Calculated properties

ωB97M-V/SMD//B3LYP-D4 with no outer waters run on aqueous [Ge(HPO4)(OH)3]⁻, tetrahedral, singlet, ligand bound by 1 phosphoryl O, protonated at phosphoryl O; ligand, in any protonation state: phosphate finished: intrinsic atomic orbital charge on Ge = 1.80 e, intrinsic atomic orbital charge on the HPO4 ligand = -1.42 e, mean intrinsic atomic orbital charge per hydroxide ligand = -0.46 e, intrinsic atomic orbital charge on the most positive H = 0.426 e
ωB97M-V/SMD//B3LYP-D4 with no outer waters run on aqueous [Ge(H3SiO4)(OH)4]⁻, trigonal bipyramidal, singlet, ligand bound by 1 O, protonated at O ×3; ligand, in any protonation state: silicate finished: intrinsic atomic orbital charge on Ge = 1.71 e, intrinsic atomic orbital charge on the H3SiO4 ligand = -0.71 e, mean intrinsic atomic orbital charge per hydroxide ligand = -0.50 e, intrinsic atomic orbital charge on the most positive H = 0.421 e
ωB97M-V/SMD//B3LYP-D4 with no outer waters run on Ge(C6H4O7)(OH)2(H2O)²⁻ ion in water solution, octahedral, singlet, ligand bound by 1 alcohol O and 2 carboxyl O; ligand, in any protonation state: citrate finished: intrinsic atomic orbital charge on Ge = 1.68 e, intrinsic atomic orbital charge on the citrate ligand = -2.79 e, mean intrinsic atomic orbital charge per hydroxide ligand = -0.51 e, intrinsic atomic orbital charge on the water ligand = 0.12 e, intrinsic atomic orbital charge on the most positive H = 0.427 e
ωB97M-V/SMD//B3LYP-D4 with no outer waters run on [GeF4(OH)(H2O)]⁻ dissolved in water, octahedral, S = 0 finished: intrinsic atomic orbital charge on Ge = 1.85 e, mean intrinsic atomic orbital charge per F ligand = -0.63 e, intrinsic atomic orbital charge on the hydroxide ligand = -0.52 e, intrinsic atomic orbital charge on the water ligand = 0.21 e, intrinsic atomic orbital charge on the most positive H = 0.442 e
ωB97M-V/SMD//B3LYP-D4 with no outer waters run on aqueous [Ge(C3H2O4)(OH)4]²⁻, trigonal bipyramidal, singlet, ligand bound by 1 carboxyl O; ligand, in any protonation state: malonate finished: intrinsic atomic orbital charge on Ge = 1.71 e, intrinsic atomic orbital charge on the malonate ligand = -1.60 e, mean intrinsic atomic orbital charge per hydroxide ligand = -0.53 e, intrinsic atomic orbital charge on the most positive H = 0.402 e
ωB97M-V/SMD//B3LYP-D4 with no outer waters run on uncharged aqueous species [Ge(H3SiO4)(OH)3], tetrahedral, singlet, ligand bound by 1 O, protonated at O ×3; ligand, in any protonation state: silicate finished: intrinsic atomic orbital charge on Ge = 1.82 e, intrinsic atomic orbital charge on the H3SiO4 ligand = -0.49 e, mean intrinsic atomic orbital charge per hydroxide ligand = -0.44 e, intrinsic atomic orbital charge on the most positive H = 0.428 e
ωB97M-V/SMD//B3LYP-D4 with no outer waters run on [GeCl2(OH)3]⁻ dissolved in water, singlet, trigonal-bipyramidal structure finished: intrinsic atomic orbital charge on Ge = 1.51 e, mean intrinsic atomic orbital charge per Cl ligand = -0.55 e, mean intrinsic atomic orbital charge per hydroxide ligand = -0.47 e, intrinsic atomic orbital charge on the most positive H = 0.401 e
ωB97M-V/SMD//B3LYP-D4 with no outer waters run on aqueous [Ge(C6H4O2)2(H2O)2], octahedral, singlet, ligand bound by 4 phenolic O; ligand, in any protonation state: catecholate finished: intrinsic atomic orbital charge on Ge = 1.69 e, mean intrinsic atomic orbital charge per catecholate ligand = -1.08 e, mean intrinsic atomic orbital charge per water ligand = 0.24 e, intrinsic atomic orbital charge on the most positive H = 0.451 e
ωB97M-V/SMD//B3LYP-D4 with no outer waters run on aqueous [Ge(OH)(H2O)3]⁺, seesaw, singlet finished: intrinsic atomic orbital charge on Ge = 0.95 e, intrinsic atomic orbital charge on the hydroxide ligand = -0.49 e, mean intrinsic atomic orbital charge per water ligand = 0.18 e, intrinsic atomic orbital charge on the most positive H = 0.444 e
ωB97M-V/SMD//B3LYP-D4 with no outer waters run on aqueous [Ge(C2H3O2)(OH)5]²⁻, octahedral, singlet, ligand bound by 1 carboxyl O; ligand, in any protonation state: acetate finished: intrinsic atomic orbital charge on Ge = 1.64 e, intrinsic atomic orbital charge on the acetate ligand = -0.71 e, mean intrinsic atomic orbital charge per hydroxide ligand = -0.59 e, intrinsic atomic orbital charge on the most positive H = 0.378 e
ωB97M-V/SMD//B3LYP-D4 with no outer waters run on uncharged aqueous species [Ge(C2H4NO2)2(OH)2], octahedral, singlet, ligand bound by 2 amine N and 2 carboxyl O; ligand, in any protonation state: glycinate finished: intrinsic atomic orbital charge on Ge = 1.64 e, mean intrinsic atomic orbital charge per glycinate ligand = -0.31 e, mean intrinsic atomic orbital charge per hydroxide ligand = -0.51 e, intrinsic atomic orbital charge on the most positive H = 0.399 e
ωB97M-V/SMD//B3LYP-D4 with no outer waters run on aqueous [GeF2(OH)3]⁻, trigonal bipyramidal, singlet finished: intrinsic atomic orbital charge on Ge = 1.80 e, mean intrinsic atomic orbital charge per F ligand = -0.66 e, mean intrinsic atomic orbital charge per hydroxide ligand = -0.49 e, intrinsic atomic orbital charge on the most positive H = 0.404 e
ωB97M-V/SMD//B3LYP-D4 with no outer waters run on aqueous [GeF2(OH)4]²⁻, octahedral, singlet finished: intrinsic atomic orbital charge on Ge = 1.72 e, mean intrinsic atomic orbital charge per F ligand = -0.68 e, mean intrinsic atomic orbital charge per hydroxide ligand = -0.59 e, intrinsic atomic orbital charge on the most positive H = 0.375 e
ωB97M-V/SMD//B3LYP-D4 with no outer waters run on [Ge(C2H4NO2)(OH)4]⁻ dissolved in water, octahedral, singlet, ligand bound by 1 amine N and 1 carboxyl O; ligand, in any protonation state: glycinate finished: intrinsic atomic orbital charge on Ge = 1.65 e, intrinsic atomic orbital charge on the glycinate ligand = -0.42 e, mean intrinsic atomic orbital charge per hydroxide ligand = -0.56 e, intrinsic atomic orbital charge on the most positive H = 0.387 e
ωB97M-V/SMD//B3LYP-D4 with no outer waters run on [GeCl5(H2O)]⁻ dissolved in water, octahedral, S = 0 finished: intrinsic atomic orbital charge on Ge = 1.00 e, mean intrinsic atomic orbital charge per Cl ligand = -0.44 e, intrinsic atomic orbital charge on the water ligand = 0.19 e, intrinsic atomic orbital charge on the most positive H = 0.433 e
ωB97M-V/SMD//B3LYP-D4 with no outer waters run on [GeCl4(OH)(H2O)]⁻ dissolved in water, octahedral, S = 0 finished: intrinsic atomic orbital charge on Ge = 1.16 e, mean intrinsic atomic orbital charge per Cl ligand = -0.46 e, intrinsic atomic orbital charge on the hydroxide ligand = -0.49 e, intrinsic atomic orbital charge on the water ligand = 0.18 e, intrinsic atomic orbital charge on the most positive H = 0.432 e
ωB97M-V/SMD//B3LYP-D4 with no outer waters run on uncharged aqueous species [GeF2(OH)2(H2O)2], octahedral, S = 0 finished: intrinsic atomic orbital charge on Ge = 1.79 e, mean intrinsic atomic orbital charge per F ligand = -0.62 e, mean intrinsic atomic orbital charge per hydroxide ligand = -0.49 e, mean intrinsic atomic orbital charge per water ligand = 0.22 e, intrinsic atomic orbital charge on the most positive H = 0.445 e
ωB97M-V/SMD//B3LYP-D4 with no outer waters run on aqueous [Ge(HPO4)(OH)4]²⁻, trigonal bipyramidal, singlet, ligand bound by 1 phosphoryl O, protonated at phosphoryl O; ligand, in any protonation state: phosphate finished: intrinsic atomic orbital charge on Ge = 1.70 e, intrinsic atomic orbital charge on the HPO4 ligand = -1.63 e, mean intrinsic atomic orbital charge per hydroxide ligand = -0.52 e, intrinsic atomic orbital charge on the most positive H = 0.404 e